Calculated properties

CaIrAlSi2 [I-4m2] was studied in r²SCAN, where its Ca 3d partial density of states at the Fermi level per eV per Ca atom equals 0.25, its Ir 5d partial density of states at the Fermi level per eV per Ir atom equals 0.38, its Al 3p partial density of states at the Fermi level per eV per Al atom equals 0.089 and its Si 3p partial density of states at the Fermi level per eV per Si atom equals 0.19.
Within r²SCAN, Zr3C2P [P63/mmc] is found to have a Zr 4d partial density of states at the Fermi level per eV per Zr atom of 0.36, a C 2p partial density of states at the Fermi level per eV per C atom of 0.090 and a P 3p partial density of states at the Fermi level per eV per P atom of 0.17.